{"formula": "a-InGaZnO4 obtained at a quenching rate of 3 K ps⁻¹", "case": "H atom (neighbours Zn at 1.73 Å (which has 3 O), Ga at 1.78 Å (4 O); nearest O at 2.46 and 2.49 Å) at interstitial H (charge -1; as H on metal; nearest metals Zn at 1.7 Å, Ga at 1.8 Å, Ga at 3.0 Å, Zn at 3.3 Å and Ga at 3.3 Å)", "xc": "HSE06 on r²SCAN geometries", "remark": "such values missed their lab check, which had only other elements; a learned potential made the glass; usually not the lowest form at this charge; includes a lasting rearrangement of the glass", "quadrupolar coupling C_Q(²H) [MHz]": 0.065, "quadrupolar asymmetry": 0.21}